* Sr2ScO3Cl in P4/nmm: DFT-r2SCAN ΔEf -3.33 eV per atom
* Na3LaMg6As6 in R-3: DFT-r2SCAN ΔEf -0.90 eV per atom
* La4B7C9 in Imm2: DFT-PBE ΔEf -0.35 eV per atom
* LiSr2AlGe2 in Pmmn: DFT-r2SCAN ΔEf -0.60 eV per atom